DFT results

Formula & System & Method & Remark & Isotropic ²⁹Si hyperfine coupling a [MHz] & Axial ²⁹Si hyperfine coupling b (A∥ = a + 2b) [MHz] \\
\hline
c-silicon & W interstitial (W(i)), charge +1, spin 1/2, about C3v symmetry, nucleus: Si with 4 Si at 2.34 to 2.35 Å, 4.84 Å from the atom with the most spin & DD-PBE0 on HSE06 geometries & sensitive to the k-mesh; rough, as it's sensitive to the k-mesh; the isotropic part lacks core polarization & -35.8 & -7.68 \\
4H-silicon carbide & vacancy–O complex (VC–OC), 4H polytype, charge -1, spin 1/2, on the hexagonal site of C and the quasi-cubic site of C, about Cs symmetry, nucleus: Si with 4 C at 1.88 to 1.92 Å, 4.15 Å from the atom with the most spin & HSE06 hybrid DFT & the isotropic part lacks core polarization & -30.2 & -0.18 \\